## a-InGaZnO4 at a low density of 4.75 g/cm³, O atom (bonded to 3 Ga; 3.49 Å from the defect) at interstitial H (charge +1; as a hydroxyl; nearest metals Ga at 2.5 Å, In at 2.8 Å, In at 2.9 Å, In at 3.0 Å and In at 3.0 Å)
DFT-r2SCAN results
remark: not checked against measurements; a learned potential made the glass; includes a lasting rearrangement of the glass; without the cell's charged background, about 0.2 eV higher per unit of positive charge; with the core hole its sign may differ
initial-state O 1s binding-energy shift (relative to its element's mean in the defect-free film): 0.39 eV
initial-state O 1s binding-energy shift (relative to the same atom without the defect): 0.69 eV